Si-terminated bare CoSi2(111) surface (outermost trilayer Si-Co-Si), Ti atom (in Br3Ti; bonded to 3 Br, and to 4 Si and 3 Co of the surface) of reacted TiBr4 (split into Br3Ti (on Co and Si) and Br (on Co and Si)), adsorbed at a surface density of 0.91 × 10¹⁴ per cm² | RPBE ΔSCF on r²SCAN+rVV10 geometries (remark: not checked against measurements; other products may be lower; less sure for a transition metal in a compound) | core-level Ti 2p3/2 binding-energy shift (relative to Ti bonded to 4 Br in gaseous TiBr4, after adding the adsorbate-free surface's work function) -4.03 eV
pristine TiN (100) facet, surface Ti atom (bonded to 5 N, and to Br of the adsorbate; level with the adsorbate-free surface's top heavy atom) beside adsorbed atomic Br, adsorbed at a surface density of 0.86 × 10¹⁴ per cm² | r²SCAN ΔSCF on r²SCAN+rVV10 geometries (remark: its lab check passed, but had no case like this) | core-level Ti 2p3/2 binding-energy shift (relative to the substrate's own line) 0.44 eV | initial-state part of the Ti 2p3/2 shift (relative to the substrate's own line) 0.54 eV | final-state (screening) part of the Ti 2p3/2 shift (relative to the substrate's own line) -0.10 eV
bare NiSi (010) substrate (Pnma axes, b < a, c), Ti atom (in Br3Ti; bonded to 3 Br, and to 3 Ni and Si of the surface) of reacted TiBr4 (split into Br3Ti (on Ni and Si) and Br (on Si)), adsorbed at a surface density of 0.89 × 10¹⁴ per cm² | RPBE ΔSCF on r²SCAN+rVV10 geometries (remark: not checked against measurements; the thin slab distorts; the surface is metastable, as it has a lower form; other products may be lower; less sure for a transition metal in a compound) | core-level Ti 2p3/2 binding-energy shift (relative to Ti bonded to 4 Br in gaseous TiBr4, after adding the adsorbate-free surface's work function) -4.43 eV
bare (110)-oriented surface of rutile-structured TiO2, Ti atom (in Cl3Ti; bonded to 3 Cl, and to 3 O of the surface) of the adsorbed product of the step TiCl4 → TiCl3* + Cl*, adsorbed at a surface density of 0.87 × 10¹⁴ per cm² | PBEsol ΔSCF on r²SCAN+rVV10 geometries (remark: not checked against measurements; the product may have lower forms; less sure for a transition metal in a compound) | core-level Ti 2p3/2 binding-energy shift (relative to Ti bonded to 4 Cl in gaseous TiCl4) -1.44 eV
clean C54 TiSi2(001) surface, surface Ti atom (bonded to 8 Si, and to S of the adsorbate; 0.1 Å below the adsorbate-free surface's top heavy atom) beside reacted SOCl2 (split into S (on Si and Ti), O (on Si and Ti) and 2 × Cl (on Ti)), adsorbed at a surface density of 0.64 × 10¹⁴ per cm² | RPBE ΔSCF on r²SCAN+rVV10 geometries (remark: its lab check passed, but had no case like this; the thin slab distorts; the surface is metastable, as it has a lower form; other products may be lower) | core-level Ti 2p3/2 binding-energy shift (relative to the substrate's own line) 0.43 eV
clean (-111) face of HfO2 in the monoclinic phase, Ti atom (in Cl3Ti; bonded to 3 Cl, and to 2 O of the surface) of the adsorbed product of the step TiCl3* → TiCl2* + Cl* (earlier: TiCl4 dissociates at its bond to Cl), adsorbed at a surface density of 0.76 × 10¹⁴ per cm² | r²SCAN ΔSCF on r²SCAN+rVV10 geometries (remark: not checked against measurements; the product may have lower forms; less sure, as electrons probably drifted into a level that the hole pulls down; less sure for a transition metal in a compound) | core-level Ti 2p3/2 binding-energy shift (relative to Ti bonded to 4 Cl in gaseous TiCl4) -1.88 eV | final-state (screening) part of the Ti 2p3/2 shift (relative to Ti bonded to 4 Cl in gaseous TiCl4) -1.31 eV
monoclinic ZrO2(001) hydroxylated to 7.5 bridged OH groups/nm², Ti atom (in C9H21O3Ti; bonded to 3 O, and to 3 O of the surface) of the adsorbed product of the step O-H* + Ti(OiPr)4 → O-Ti(OiPr)3* + iPrOH, adsorbed at a surface density of 0.93 × 10¹⁴ per cm² | HSE06 ΔSCF on r²SCAN+rVV10 geometries (remark: not checked against measurements; the product may have lower forms; less sure for a transition metal in a compound) | core-level Ti 2p3/2 binding-energy shift (relative to Ti bonded to 4 O in gaseous Ti(OiPr)4) 0.27 eV
clean Cu(111), Ti atom (bonded to 4 O, and to Cu of the surface) of intact adsorbed Ti(OMe)4, adsorbed at a surface density of 1.14 × 10¹⁴ per cm² | PBEsol ΔSCF on r²SCAN+rVV10 geometries (remark: not checked against measurements; less sure for a transition metal in a compound) | core-level Ti 2p3/2 binding-energy shift (relative to Ti bonded to 4 O in gaseous Ti(OMe)4, after adding the adsorbate-free surface's work function) -1.34 eV